Calculations on Si–N bond cleavage in the silicon nitride cluster model Si(NH2)2(OH)-N(SiH3)2 by F⁻ with NH4⁺ in aqueous solution (reactants plus 3 explicit H2O, preformed etchant complex conc. 1 M, associative mechanism) with LC-ωPBE-D3(BJ)/SMD//B3LYP-D4 (remark: this method missed its lab check) yield a reactant-complex free energy at 25 °C, referenced to the free reactants of 11.2 kJ/mol, a free energy of the Si–F bond-forming transition state TS1 relative to the isolated reactants at 25 °C of 51.7 kJ/mol, a Gibbs free energy of the first intermediate (adduct) relative to the separated reactants at 25 °C of 1.8 kJ/mol, a Gibbs free energy of the second transition state (H transfer) relative to the separated reactants at 25 °C of 40.0 kJ/mol, a second-intermediate free energy referenced to the free reactants (adduct, 25 °C) of 28.6 kJ/mol and a TS3 free energy relative to the reactants at infinite separation (Si-O bond-forming step with H transfer, T = 25 °C) of 53.2 kJ/mol.
With r²SCAN-D4/SMD//B3LYP-D4, we obtain for the aqueous cleavage of the Zn-O bond of Zn(OH)(H2O)2-OSn(OH)3 (a cluster model of an oxide of In, Ga, Zn or Sn, such as IGZO or ITO) by water (+3 explicit H2O, pure H2O, hydrolysis) (remark: this method missed its lab check; includes the metal's uptake of water; the metal may hold too few waters; forms with a further bridge, which can be much lower, were left out) a reactant-complex free energy at 25 °C, referenced to the free reactants of -111.9 kJ/mol, an activation free energy ΔG‡ for breaking the Zn-O bond at 25 °C (referenced to infinitely separated reactants) of -78.1 kJ/mol and a relative Gibbs energy of the post-reaction complex (25 °C, separated reactants as zero) of -81.8 kJ/mol.